removal of one bromine atom from an isolated CFClBrI molecule to leave CFClI / ωB97M-V//ωB97X-D3(BJ) (remark: not checked against measurements) / D_0 2.45 eV
otherwise H-covered Si(001)-2×1, band of the wag of SiH2 bonded to Cl and Ge (one mode per cell) at the reacting site after the step SiH2Cl2(g) → SiH2Cl* + Cl* (at neighbouring atoms of two dimers in one row (bare Ge and bare Ge)), 2.4 nm² cell / r2SCAN+rVV10 (remark: the product may have lower forms) / harmonic frequency ω 808 cm-1 / harmonic frequency ω of the deuterated analog (D for H) 603 cm-1
third transition state in the aqueous cleavage of the Ge-Cl bond of Ge(OH)3-Cl by H3PO4, 3 further explicit waters, etchant at 1 mol/L, associative path; at this point: Ge-Cl breaks and H transfer / ωB97M-V/SMD//B3LYP-D4 / WBI of the Ge–Cl bond to the leaving group 0.46 / IAO charge on the central Ge atom 1.67 e / IAO charge q(Cl) of the leaving atom -0.53 e
clean monoclinic HfO2(-111) surface, band of the skeletal bend at Hf bonded to three Cl and two O (mixed with the antisymmetric Hf-O stretch of O bonded to three Hf; skeletal bend at Hf bonded to Cl and six O; the higher in wavenumber of 2 such; one mode per cell) at the reacting site after the step HfCl4 → HfCl3* + Cl*, cell area 1.3 nm² / PBEsol (remark: not checked against measurements; the product may have lower forms; less sure, as it couples to atoms that were held) / infrared band strength per cell for out-of-plane polarisation 32 km/mol
first transition state in the aqueous oxidation of the Ge-Ge bond of GeH(OH)2-GeH3 (a cluster model of germanium) by HO2⁻, 3 further explicit waters, etchant at 1 mol/L, multistep oxidation; at this point: Ge-O forms / ωB97M-V/SMD//B3LYP-D4 / Ge-Ge Wiberg bond order (bond to the leaving group) 0.94 / IAO charge on the central Ge atom 1.03 e / IAO charge q(Ge) of the leaving atom 0.25 e / bond order (Wiberg) of the nascent Ge–O bond 0.14
Cu2O(100) with 5.6×10¹⁴ cm⁻² bridging OH (copper native oxide model), reaction Ru(acac)2(CO)2 → Ru(acac)2(CO)* + CO (Ru(acac)2(CO)2 = bis(acetylacetonato)dicarbonylruthenium), at a gas pressure of 10 Pa, in a 1.43 nm² simulation cell / transition-state theory on r2SCAN+rVV10 (remark: this method missed its lab check on sticking probabilities; with estimated vibrations) / log10(A / s⁻¹) for the reaction from the adsorbed state at 250 °C 11.7 / decadic logarithm of the rate coefficient in s⁻¹ for reaction out of the adsorbed state at 250 °C -3.1
amorphous In-Ga-Zn-O (In:Ga:Zn = 1:4:1), O atom (bonded to 1 In and 2 Ga at 1.84 to 2.46 Å), quenched structure 1, no defects / LAK on r2SCAN geometries (remark: such values missed their lab check; a learned potential made the glass) / ¹⁷O C_Q -3.34 MHz
aqueous-phase F⁻ attack that cleaves the Si–N bond of the SiN_x model cluster Si(OH)3-N(SiH3)2, 3 added explicit waters, c(etchant) = 1 mol/L, along the associative path / DLPNO-CCSD(T)/CBS//B3LYP-D4 plus ωB97M-V/SMD solvation (remark: this method missed its lab check; ωB97M-V's Si-N barriers are far below those from measured etch rates) / free energy of activation ΔG_act (25 °C, max. rise from reactants or any prior minimum) 86.2 kJ/mol / log10 of the Eyring rate constant per bond (s⁻¹) at 25 °C and 1 M etchant -2.3